Computed values

Al2GaInN4 (space group P-6m2), at 8 GPa | PBE+D3(BJ)-ATM | hole mass (harmonic mean over directions): 0.589 m_e